optB88-vdW gives a neutral P vacancy (site 2 of 3) in In2PAs (Pmm2) (32-atom cell, from the pure elements) (remark: doubtful: it includes the strain energy of another functional's geometry) an E_form of 1.86 eV.